Simulation summary

| Formula | System | Functional | Remark | Result |
|---|---|---|---|---|
| a-In-Ga-O (cation ratio In:Ga = 1:5) | Ga atom (neighbours O at 1.87, 1.91, 2.00 and 2.09 Å; H at 1.59 Å; nearest metal Ga at 3.01 Å; 1.59 Å from the defect) at an O vacancy holding two H (charge 0; as two H on metals; the missing O was bonded to 1 In and 3 Ga; nearest metals Ga at 2.1 Å, Ga at 2.1 Å, In at 2.3 Å, Ga at 2.8 Å and In at 3.5 Å) | LAK ΔSCF on r2SCAN geometries | not checked against measurements; a learned potential made the glass | ΔEB(Ga 2p) with respect to the pristine-film Ga average -0.46 eV |
| clean surface of InGaZnO4 in the amorphous phase | Ga atom (bonded to 3 C, and to O of the surface) of intact adsorbed GaMe3, adsorption density 0.86 nm⁻² | r2SCAN ΔSCF on r2SCAN+rVV10 geometries | its lab check passed, but had no case like this; one small patch, and a learned potential made the glass; at best metastable, as a reacted form is lower | XPS chemical shift of Ga 2p3/2 from the substrate component -0.82 eV; initial-state term of ΔEB(Ga 2p3/2) relative to the substrate line -0.61 eV; final-state term of ΔEB(Ga 2p3/2) relative to the substrate peak -0.21 eV |
| F on O's site in a stack of amorphous HfO2 and amorphous SiO2 between TiN(001) electrodes with 1.7 more O per nm² | 2.1 Å from the electrode's outer plane at interface 2 (with the amorphous SiO2), at a site bonded to 1 Si + 1 Ti, 8.6×10¹³ per cm² | GGA-PBEsol | one site in one model; not checked against measurements | defect formation energy at the electrode Fermi level, referenced to F2 and O2 molecules -0.23 eV |
| the gas-phase dissociative electron attachment e⁻ + Al(O2CH)2 → Al(O2CH)⁻ (rearranged) + O2CH | - | PBE0-D3(BJ)//ωB97X-D3(BJ) | not checked against measurements | minimum energy thermochemically required for the reaction at 0 K 3.58 eV |